First-principles data

formula  space group  case  functional  remark  ballistic conductance per width (Fermi level shifted by -0.2 eV) [G₀/nm]  ballistic conductance per width (Fermi level shifted by -0.1 eV) [G₀/nm]  ballistic conductance per width (Fermi level shifted by +0.1 eV) [G₀/nm]  ballistic conductance per width (Fermi level shifted by +0.2 eV) [G₀/nm]
Ir  No. 225  self-supporting film (orientation (100), thickness 1.16 nm), 6 atomic layers thick, top surface covered by an ordered chlorine overlayer at 6.7 atoms nm⁻², T = 300 K, current ∥ [011]  PBEsol on rescaled r2SCAN geometries  not checked against measurements  20.1  18.4  17.8  17.8